{"formula": "HfAs2O6F2", "sg": "P-3m1", "xc": "rVV10", "volume per atom [Å³/atom]": 15.0}